Computed values

## titanium tantalum molybdenum carbide (Ti2TaMoC3) (space group P1)
r2SCAN+D3(BJ)-ATM results
remark: doubtful: it includes the strain energy of another functional's geometry
energy relative to the P-1 ordering with 80% unlike pairs: -5.902 meV/atom

## intermetallic FeCo2NiPd (space group P-1), 60% unlike-species pairs, P-1 ordering
EAM (force field) results
energy relative to the P-1 ordering with 80% unlike pairs: 4.442 meV/atom